Pt3Rb2S4 (Fmmm, No. 69) by SevenNet-0 (machine-learned potential) → heat of formation -0.73 eV per atom
GeNi3PtSi3 (Pm, No. 6) by DFT-PBE (remark: doubtful: it includes the strain energy of another functional's geometry) → heat of formation -0.46 eV per atom
post-perovskite MgGeO3 (Cmcm) by MACE-MPA-0 (machine-learned potential) → heat of formation -2.14 eV per atom [measured: MgGeO3 (phase not stated): formation enthalpy = -1208.3 kJ/mol (298 K)]
Si4TaTi (Pmma, No. 51) by DFT (LDA) → heat of formation -0.51 eV per atom
Al3Co4Fe (P4/mmm, No. 123) by rev-vdW-DF2 (remark: doubtful: it includes the strain energy of another functional's geometry) → heat of formation -0.45 eV per atom
Cl3PSc2 (P4/mmm, No. 123) by PET-MAD-S 1.6 (machine-learned potential) → heat of formation -1.91 eV per atom
orthorhombic Br3CsSn by DFT-PBEsol → heat of formation -1.35 eV per atom
Ge3N8Sn3 (Pm, No. 6) by BLYP (remark: doubtful: it includes the strain energy of another functional's geometry) → heat of formation 0.33 eV per atom